First-principles data

Q: What does PET-OMAD-S (machine-learned potential) give for AgCuZn4 in C2/m (remark: doubtful: it relaxed to a cell whose proportions differ from the given one's by over 8%)?
A: The energy of formation is -0.1 eV/atom.

Task: estimate the r2SCAN+rVV10+SOC result for Ta3 W1 in Immm, orthorhombic (+5.4% [100]/[010] shear strain).
Answer: density of states within about 0.2 eV of the Fermi level 0.906 states/eV per atom and mean Fermi velocity 4.775 10⁵ m/s

Q: What does SevenNet-l3i5 (machine-learned potential) give for ordered K0.25Li0.75TaO3 in Im-3, cubic?
A: The lowest optical phonon at the zone centre (negative if imaginary) is 39.72 cm⁻¹.

Task: estimate the GGA-PBEsol result for B1 Er3 Pb1 in Pm-3m, cubic.
Answer: volume 24 Å³/atom